Simulation summary

We ran rev-vdW-DF2 on orthorhombic Bi4TeS5 (Pmn21, No. 31) and found that its ΔE_f is -0.41 eV/atom.
When monoclinic PdNb2Se2S4 (C2/m, No. 12) is calculated with HSE06+D3(BJ) (remark: doubtful: it includes the strain energy of another functional's geometry), the ΔE_f is -0.96 eV/atom.
We ran TM on orthorhombic AuIn3 (Pmmn, No. 59) (remark: doubtful: it includes the strain energy of another functional's geometry) and found that its ΔE_f is -0.08 eV/atom.
We ran PET-OMAD-S (machine-learned potential) on monoclinic Pb5S2SeTe2 (C2/m, No. 12) and found that its ΔE_f is -0.45 eV/atom.